icosahedral boron arsenide (B₆As), (0001)-oriented surface, d_slab = 7.9 Å by DFT-PBEsol → ionization potential (IP) 5.58 eV
InGaP2 (P3m1), (11-20) surface, 8.1 Å film by AM05 → ionization potential (IP) 5.25 eV